Formula; Space group; Functional; Remark; Result
SrBi2ZrO6; R3, no. 146; r²SCAN; -; harmonic average of the effective mass of holes over crystal directions 3.705 m_0
BaSr2Tl3S3Cl3; Cm; SCAN; -; harmonic average of the effective mass of holes over crystal directions 0.919 m_0
CsAgPo; P4/nmm; SOGGA; doubtful: the gap is so narrow that the bands may be inverted; harmonic average of the effective mass of holes over crystal directions 0.363 m_0
Hg2Tl4Cl3F; C222, no. 21; r²SCAN; -; "harmonic average of the effective mass of holes over crystal directions 1.797 m_0; highest Γ-point phonon frequency of the simulation cell 196.5 cm-1"
K3ClI2; P-3m1; GGA-PBEsol; -; "harmonic average of the effective mass of holes over crystal directions 1.127 m_0; G_H 7.11 GPa; aggregate Young's modulus Y (VRH) 18.22 GPa; single-crystal elastic constant C11 22.51 GPa; single-crystal elastic constant C12 8.03 GPa"
NaIrTe2; P-3m1, no. 164; r²SCAN; -; harmonic average of the effective mass of holes over crystal directions 0.570 m_0
Zn4SSe2Te; R3m; PBEsol+D3(BJ); -; harmonic average of the effective mass of holes over crystal directions 0.249 m_0
YGe2TaO8; I-4m2, no. 119; GGA-PBEsol; -; "harmonic average of the effective mass of holes over crystal directions 2.587 m_0; G_H 83.81 GPa; aggregate Young's modulus Y (VRH) 220.5 GPa; single-crystal elastic constant C11 354.2 GPa; single-crystal elastic constant C12 68.67 GPa"
CsTlCu2BrCl3; P1, no. 1; GGA-PBEsol; -; "harmonic average of the effective mass of holes over crystal directions 2.195 m_0; G_H 3.61 GPa; aggregate Young's modulus Y (VRH) 9.65 GPa; highest Γ-point phonon frequency of the simulation cell 393.5 cm-1; mixing energy relative to CsTlCu2Cl4 and CsTlCu2Br4 in the I222 structure -1.326 meV per atom; Poisson's ratio from the Hill-averaged bulk and shear moduli 0.335"
Rb2BiOF5; I4mm, no. 107; TASK; doubtful; harmonic average of the effective mass of holes over crystal directions 7.916 m_0
BaAu2SnTe2Se2; C2, no. 5; r²SCAN; -; harmonic average of the effective mass of holes over crystal directions 0.533 m_0
KNaAu2Se2; Amm2, no. 38; r2SCAN+D3(BJ); -; harmonic average of the effective mass of holes over crystal directions 0.726 m_0
SnTaNbO6; Cm, no. 8; r²SCAN; doubtful; harmonic average of the effective mass of holes over crystal directions 2.269 m_0
Li2InCl3; Immm; BEEF-vdW; -; harmonic average of the effective mass of holes over crystal directions 0.862 m_0
Li2AgAl3Te6; P31m, no. 157; GGA-PBEsol; -; "harmonic average of the effective mass of holes over crystal directions 0.360 m_0; G_H 14.60 GPa; aggregate Young's modulus Y (VRH) 39.39 GPa; highest Γ-point phonon frequency of the simulation cell 350.9 cm-1; mixing energy relative to AgAlTe2 and LiAlTe2 in the P3m1 structure -2.816 meV per atom; Poisson's ratio from the Hill-averaged bulk and shear moduli 0.349"
NaCuAsO4; I-4; GGA-PBEsol; doubtful; harmonic average of the effective mass of holes over crystal directions 3.214 m_0
LuScS2BrCl; Pmm2, no. 25; rVV10; doubtful; harmonic average of the effective mass of holes over crystal directions 0.622 m_0
CsRb2K2H5; C2/m; LDA; -; harmonic average of the effective mass of holes over crystal directions 0.679 m_0
In2GaAl2Sb5; I-4m2; OFR2; -; harmonic average of the effective mass of holes over crystal directions 0.099 m_0
RbNaCdO2; C2/m, no. 12; r²SCAN; doubtful; harmonic average of the effective mass of holes over crystal directions 1.213 m_0
AcBr2I; Cmcm, no. 63; r²SCAN; -; "harmonic average of the effective mass of holes over crystal directions 0.866 m_0; G_H 14.46 GPa; aggregate Young's modulus Y (VRH) 37.09 GPa; Poisson's ratio from the Hill-averaged bulk and shear moduli 0.283; isotropic aggregate V_P 2.795 km/s"
SrCaNCl; R-3m; WC; doubtful; harmonic average of the effective mass of holes over crystal directions 2.573 m_0
CsBeBrCl2; Cc, no. 9; PBEsol+D3(BJ); doubtful; harmonic average of the effective mass of holes over crystal directions 2.409 m_0
Ba2ZrPbO6; Fm-3m, no. 225; r2SCAN+rVV10; doubtful; harmonic average of the effective mass of holes over crystal directions 1.283 m_0